Computed values

Crystal  Symmetry  System  Method  Remark  Density of electronic states g(E) within roughly 0.4 eV on either side of the Fermi level [states/eV per atom]
Pt<sub>3</sub>Au  Pmmm, no. 47  -  r2SCAN  -  1.176
FeSi  Pm-3m  Pb substituting for Si, 1 in 16  r2SCAN  doubtful: the average over energy may be far from the value at the Fermi level itself, and can even change the other way  0.480